At the r2SCAN+rVV10 level, interstitial O in Al4Sb3As (space group P-43m) (an ordered alloy) shows a Q<sub>Bader</sub>(O), q = +1 of -1.62 e, a Q<sub>Bader</sub>(O), q = 0 of -1.62 e, a Q<sub>Bader</sub>(O), q = -1 of -1.78 e and a Q<sub>Bader</sub>(O), q = -2 of -1.78 e.

According to r2SCAN+rVV10, oxygen at an interstitial site in magnesium zinc selenide (MgZnSe<sub>2</sub>) (space group P-4m2) (chemically ordered alloy) has a Q<sub>Bader</sub>(O), q = +1 of -1.28 e, a Q<sub>Bader</sub>(O), q = 0 of -1.32 e and a Q<sub>Bader</sub>(O), q = -2 of -1.51 e.